MgO<sub>5</sub>V<sub>2</sub> (space group Cmcm, no. 63) by r2SCAN+U → bulk modulus B 111 GPa